Within LDA, the HfMoN$_{2}$ (11$\bar{2}$0) surface (P$\bar{6}$m2) (t$_{film}$ = 5.5 Å) is found to have a work function of 3.92 eV.